DFT results

Q: What does r²SCAN+rVV10 give for trigonal Sr2O(OH)2 [P-3m1, #164]?
A: The distance to the next valence band is 0.00 eV.

Task: estimate the r²SCAN+rVV10 result for orthorhombic Ba2GaSbS5 [Pnma, #62].
Answer: elastic constant (C11) 70.4 GPa, elastic constant (C12) 17.4 GPa, elastic constant (C13) 14.9 GPa, elastic constant (C22) 67.9 GPa, elastic constant (C23) 29.1 GPa and elastic constant (C33) 49.3 GPa